First-principles data

ZrTiO4 (zirconium titanium oxide) (space group Pmc21)
functional: PBE
remark: doubtful: it includes the strain energy of another functional's geometry
enthalpy of formation: -3.2 eV/atom
observed: ZrTiO4 (Pbcn): formation enthalpy -2024.1 kJ/mol (298 K)

AgTaS3 (silver tantalum sulfide) (space group Pnma)
functional: HSE06@PBE
calculated min. direct gap: 1.397 eV

Nb-W-Mo compound NbW2Mo3 (space group Amm2)
functional: PBE
average volume per atom: 16 Å³ per atom

ZrNbCN (space group R3m), (11-20) surface, 4.8 Å film
functional: PBEsol
mean NN distance: 2.151 Å
separation of the film's two opposite outermost atomic planes: 3.240 Å
separation of the closest pair of atoms: 2.088 Å